Computed values

Task: estimate the ωB97X-D3(BJ) result for the gas-phase formation of TiH4 and AlH2Br from TiH3Br and AlH3 via ligand exchange.
Answer: length of the new titanium–hydrogen bond in the first reaction product 1.69 Å, Mayer bond order of the new Ti-H bond in the first product 0.97, q_Hirshfeld(Ti) in product 1 0.57 e, length of the newly formed Al–Br bond in the second product 2.25 Å, BO_Mayer(Al–Br) of the new bond in product 2 1.18 and Hirshfeld partial charge q(Al) in the second product 0.49 e